{"compound": "amorphous In-Ga mixed oxide with a molar In-to-Ga ratio of 1:5", "system": "Ga atom (bonded to 5 O; 2.48 Å from the defect) at an O vacancy (charge +2; the missing O was bonded to 3 Ga; nearest metals Ga at 1.8 Å, Ga at 2.0 Å, Ga at 2.3 Å, Ga at 2.5 Å and Ga at 3.2 Å)", "method": "LAK on r²SCAN geometries", "remark": "such values missed their lab check; a learned potential made the glass; includes a lasting rearrangement of the glass", "quadrupole coupling C_Q of ⁷¹Ga [MHz]": 22.6}
{"compound": "amorphous Ga-Zn mixed oxide with a molar Ga-to-Zn ratio of 1:1", "system": "Ga atom (bonded to 4 O; 3.60 Å from the defect) at an O vacancy holding one H (charge +1; as H on metal; the missing O was bonded to 2 Ga and 1 Zn; nearest metals Ga at 1.8 Å, Zn at 2.0 Å, Ga at 3.1 Å, Ga at 3.5 Å and Zn at 3.6 Å)", "method": "r2SCAN meta-GGA", "remark": "such values missed their lab check; a learned potential made the glass", "quadrupole coupling C_Q of ⁷¹Ga [MHz]": 26.1, "field-gradient asymmetry η": 0.32}
{"compound": "amorphous Ga-Zn mixed oxide with a molar Ga-to-Zn ratio of 2:1", "system": "Ga atom (bonded to 4 O at 1.83 to 1.89 Å), defect-free, quenched sample 4", "method": "r2SCAN meta-GGA", "remark": "such values missed their lab check; a learned potential made the glass", "quadrupole coupling C_Q of ⁷¹Ga [MHz]": 18.2, "field-gradient asymmetry η": 0.50}
{"compound": "amorphous InGaZnO_x (In/Ga/Zn molar ratio 1/4/1)", "system": "Ga atom (bonded to 5 O; 2.87 Å from the defect) at an O vacancy holding two H (charge 0; as two H on metals; the missing O was bonded to 1 In, 1 Ga and 1 Zn; nearest metals Zn at 2.1 Å, Ga at 2.2 Å, In at 2.6 Å, Ga at 2.8 Å and Zn at 3.1 Å)", "method": "LAK on r²SCAN geometries", "remark": "such values missed their lab check; a learned potential made the glass", "quadrupole coupling C_Q of ⁷¹Ga [MHz]": 23.4}
{"compound": "amorphous Ga-Zn mixed oxide with a molar Ga-to-Zn ratio of 5:1", "system": "Ga atom (bonded to 4 O; 3.76 Å from the defect) at interstitial H (charge -1; as H on metal; nearest metals Ga at 1.6 Å, Zn at 2.0 Å, Ga at 3.1 Å, Zn at 3.1 Å and Zn at 3.2 Å)", "method": "HSE06 on r²SCAN geometries", "remark": "such values missed their lab check; a learned potential made the glass; usually not the lowest form at this charge; includes a lasting rearrangement of the glass", "quadrupole coupling C_Q of ⁷¹Ga [MHz]": -31.2}
{"compound": "amorphous In-Ga mixed oxide with a molar In-to-Ga ratio of 1:2", "system": "Ga atom (bonded to 4 O; 3.06 Å from the defect) at an O vacancy holding two H (charge 0; as two H on metals; the missing O was bonded to 1 In and 2 Ga; nearest metals Ga at 2.0 Å, Ga at 2.2 Å, In at 2.3 Å, Ga at 2.8 Å and Ga at 3.5 Å)", "method": "LAK on r²SCAN geometries", "remark": "such values missed their lab check; a learned potential made the glass", "quadrupole coupling C_Q of ⁷¹Ga [MHz]": 20.2}
{"compound": "a-Ga2O3", "system": "Ga atom (bonded to 4 O at 1.82 to 1.88 Å) (the lower in coupling of 2 such), defect-free, quenched sample 6", "method": "HSE06 on r²SCAN geometries", "remark": "such values missed their lab check; a learned potential made the glass; the sign means little, as η is near 1", "quadrupole coupling C_Q of ⁷¹Ga [MHz]": -12.0}
{"compound": "a-InGaZnO4", "system": "Ga atom (bonded to 4 O; 3.70 Å from the defect) at an O vacancy holding one H (charge -1; as H on metal; the missing O was bonded to 1 Ga and 3 Zn; nearest metals Zn at 1.6 Å, Zn at 1.8 Å, Ga at 1.9 Å, Zn at 2.0 Å and In at 3.4 Å)", "method": "r2SCAN meta-GGA", "remark": "such values missed their lab check; a learned potential made the glass; metals trap two of the electrons, and in HSE06 such forms are almost never as stable as charge +1", "quadrupole coupling C_Q of ⁷¹Ga [MHz]": 9.6, "field-gradient asymmetry η": 0.60}